Computed values

PoSe3 in P-3m1 by optB86b-vdW -> volumetric mass density 6.76 g/cm^3